Cd3Al2P4 [C2/c, #15] by r²SCAN+rVV10 (remark: doubtful: it includes the strain energy of another functional's geometry) → formation energy -0.3 eV/atom
HfZrO4 [P4/nmm] by WC (remark: doubtful: it includes the strain energy of another functional's geometry) → formation energy -3.6 eV/atom
TiNbCo5Ni [Pmm2] by PET-OMat-S (machine-learned potential) → formation energy -0.2 eV/atom
Hg3SnSe2Te2 [P4mm, #99] by MS0 (remark: doubtful: it includes the strain energy of another functional's geometry) → formation energy -0.2 eV/atom